DFT results

Task: estimate the r2SCAN+rVV10 result for trigonal SnHfGeS6 (P312).
Answer: magnetic moment 0.00 Bohr magnetons per atom

Q: What does r2SCAN+rVV10 give for hexagonal ZnCaOS (P63mc)?
A: The magnetic moment is 0.00 Bohr magnetons per atom.

Task: estimate the DFT (r2SCAN) result for the (10-13) face of hexagonal CuPtBa (P63/mmc).
Answer: E_surf 0.82 J m-2

Q: What does DFT (r2SCAN) give for KNaMoO4 (Cmcm)?
A: The magnetic moment is 0.00 Bohr magnetons per atom.

Task: estimate the DFT (r2SCAN) result for orthorhombic PdHfGe (Pnma).
Answer: volume 16.8 Å³ per atom

Q: What does r2SCAN+rVV10 give for tetragonal PdCs2Br4 (P4/mmm)?
A: The magnetic moment is 0.00 Bohr magnetons per atom.

Q: What does DFT (r2SCAN) give for orthorhombic AlSr3P3 (Pnma)?
A: The theoretical density is 3.44 g/cm^3 and the cohesive energy is 3.97 eV/atom.

Q: What does DFT (r2SCAN) give for the (103) surface of Th2O2Te (I4/mmm)?
A: The vacuum work function is 2.79 eV.

Task: estimate the r2SCAN+rVV10 result for tetragonal Al5SrKGe (P4/nmm).
Answer: heat of formation -0.25 eV/atom

Q: What does DFT (r2SCAN) give for orthorhombic CuMnAs (Pnma)?
A: The volume is 15.2 Å³ per atom.

Q: What does DFT (r2SCAN) give for the (101) surface of La2ON (I41/amd)?
A: The E_surf is 0.99 J m-2.

Q: What does DFT (r2SCAN) give for AcPdP (P63/mmc)?
A: The volume is 22.8 Å³ per atom.